Simulation summary

formula; case; method; remark; molecular adsorption energy (negative if bound) [eV]
amorphous Si3N4 with surface densities of 4.3 NH2 and 4.3 NH per nm²; hexafluoroacetylacetone (enol) adsorbed, 1.16 nm² surface unit cell; HSE06-D3(BJ)//r2SCAN+rVV10; "not checked against measurements; one patch of a glass that a learned potential made; the slab has a lower form"; -0.75
bare Ru(0001); "HfCl4 adsorbed on a full inhibitor layer of methanesulfonic acid (bound by MeSO3H → CH3SO3* + ½ H2; 5.7 per nm²), 1.57 nm² cell"; optB88-vdW//r2SCAN+rVV10; not checked against measurements; -1.63
amorphous SiO2 with 4.1 OH per 100 Å² of surface; "bis(ethylcyclopentadienyl)ruthenium adsorbed on a full inhibitor layer of tris(dimethylamino)(methyl)silane (bound by SiMe(NMe2)3 + H* → SiC5H15N2* + C2H7N; 1.4 per nm²), less one molecule per cell,, 1.45 nm² surface unit cell"; rev-vdW-DF2//r2SCAN+rVV10; "not checked against measurements; one patch of a glass that a learned potential made; the slab has a lower form"; -1.07
clean (110) facet of Mo; "tetrakis(dimethylamido)hafnium adsorbed on a full inhibitor layer of bis(dimethylamino)dimethylsilane (bound by SiMe2(NMe2)2 → SiC6H17N2* + ½ H2; 2.0 per nm²), less one molecule per cell,, 1.54 nm² surface unit cell"; r2SCAN+rVV10; "not checked against measurements; the inhibitors move aside, over an unknown barrier"; -1.43
bare Cu(111); "HfI4 adsorbed on a full inhibitor layer of ethanol (bound by EtOH → C2H5O* + ½ H2; 4.7 per nm²), less one molecule per cell,, 1.48 nm² cell"; r2SCAN+rVV10; "not checked against measurements; the inhibitors move aside, over an unknown barrier"; -3.66
amorphous Al2O3 with 7.2 OH per 100 Å² of surface; "MoCl5 adsorbed on a full inhibitor layer of butanoic acid (bound by nPrCOOH + OH* → C4H7O2* + H2O; 4.5 per nm²), less one molecule per cell,, 1.11 nm² surface unit cell"; rev-vdW-DF2//r2SCAN+rVV10; "not checked against measurements; one patch of a glass that a learned potential made; the reference layer relaxed to a lower form; the slab has a lower form"; -1.20
clean (110) facet of W; "tetrakis(dimethylamido)hafnium adsorbed on a full inhibitor layer of acetylacetone (enol) (bound by Hacac → C5H7O2* + ½ H2; 2.7 per nm²), less one molecule per cell,, 1.48 nm² surface unit cell"; rev-vdW-DF2//r2SCAN+rVV10; not checked against measurements; -0.73
amorphous HfO2 with 6.7 OH per 100 Å² of surface; "MoO2Cl2 adsorbed on a full inhibitor layer of ethanol (bound by EtOH + OH* → C2H5O* + H2O; 5.9 per nm²), 1.19 nm² surface unit cell"; optB88-vdW//r2SCAN+rVV10; "not checked against measurements; one patch of a glass that a learned potential made"; -0.69
wurtzite CoO(0001) with 5.7 bridging OH per nm² (a model of cobalt's native oxide); "HfCl4 adsorbed on a full inhibitor layer of acetic acid (bound by AcOH + OH* → C2H3O2* + H2O; 5.7 per nm²), less one molecule per cell,, 1.40 nm² cell"; HSE06-D3(BJ)//r2SCAN+rVV10; "not checked against measurements; includes a rearrangement of the surface"; -2.21
unpassivated, adsorbate-free p(2x2) Ge(100) with asymmetric surface dimers; SiH3Cl adsorbed, 1.28 nm² surface unit cell; HSE06-D3(BJ)//r2SCAN+rVV10; not checked against measurements; -0.57
amorphous TiO2 with 4.1 OH per 100 Å² of surface; "MoO2Cl2 adsorbed on a full inhibitor layer of bis(dimethylamino)dimethylsilane (bound by SiMe2(NMe2)2 + H* → SiC4H12N* + C2H7N; 2.0 per nm²), less one molecule per cell,, 1.46 nm² surface unit cell"; HSE06-D3(BJ)//r2SCAN+rVV10; "not checked against measurements; one patch of a glass that a learned potential made"; -1.20
native copper oxide modeled as Cu2O(100) with 5.6 bridging OH nm⁻²; "bis(ethylcyclopentadienyl)ruthenium adsorbed on a full inhibitor layer of acetylacetone (enol) (bound by Hacac + OH* → C5H7O2* + H2O; 2.8 per nm²), 1.43 nm² surface unit cell"; HSE06-D3(BJ)//r2SCAN+rVV10; not checked against measurements; -0.69
bare TiN(100); "MoOCl4 adsorbed on a full inhibitor layer of aniline (bound by aniline → C6H6N* + ½ H2; 4.5 per nm²), less one molecule per cell,, 1.78 nm² cell"; optB88-vdW//r2SCAN+rVV10; not checked against measurements; -3.89
hydroxylated m-ZrO2(-111) surface (4.5 bridging OH/nm²); "HfCl4 adsorbed on a full inhibitor layer of (dimethylamino)trimethylsilane (bound by SiMe3(NMe2) + H* → SiC3H9* + C2H7N; 3.0 per nm²), 1.33 nm² surface unit cell"; ωB97M-V//r2SCAN+rVV10; not checked against measurements; -0.40